crystal & space group & theory & volume per atom [Å³ per atom] \\
\hline
monoclinic Pd2GeBi & #8 & DFT (PBE) & 19.4 \\